Crystal  Symmetry  Functional  Remark  Mixing energy relative to Mg3SeTe2 and Mg3STe2 in the C2/m structure [meV atom⁻¹]
Mg6SeSTe4  Cm, No. 8  HSEsol  doubtful: it includes the strain energy of another functional's geometry  0.845